DFT-r2SCAN run on AgI in F-43m finished: crystallographic density Dx = 5.48 g cm⁻³, decomposition energy ΔEd (compound minus competing phases) = -81 meV atom⁻¹, cohesion energy = 2.37 eV per atom [lab value: density 5.683 g/cm³ (miersite (α), 303 K); AgI (phase not stated): cohesive energy 109 kcal/mol]
r²SCAN+rVV10 run on PtTe4 in C2/m finished: crystallographic density Dx = 8.80 g cm⁻³, decomposition energy ΔEd (compound minus competing phases) = 94 meV atom⁻¹, cohesion energy = 3.39 eV per atom, density of states at the Fermi energy = 0.53 per eV per atom
DFT-PBEsol run on Sc4ZrP5 in P63/mmc finished: crystallographic density Dx = 3.92 g cm⁻³, decomposition energy ΔEd (compound minus competing phases) = 32 meV atom⁻¹, density of states at the Fermi energy = 0.31 per eV per atom
DFT-r2SCAN run on Sc6O5N in C2/m finished: crystallographic density Dx = 4.54 g cm⁻³, decomposition energy ΔEd (compound minus competing phases) = 46 meV atom⁻¹, density of states at the Fermi energy = 0.33 per eV per atom